TmTl9 (P4/mmm, tetragonal)
functional: DFT-r2SCAN
volume: 29.3 Å³ per atom

antiperovskite Sm3SnC
functional: DFT-r2SCAN
volume: 25.3 Å³ per atom

Sc2HfNi2Ge3 (Cmcm, orthorhombic)
functional: DFT-r2SCAN
volume: 16.2 Å³ per atom

UO2Br2 (Cmmm, orthorhombic)
functional: r²SCAN+D4
volume: 25.8 Å³ per atom